| crystal | symmetry | functional | formation energy [eV/atom] |
|---|---|---|---|
| Al3P2As | Imm2, #44 | PET-OMAD-S (machine-learned potential) | -0.5 |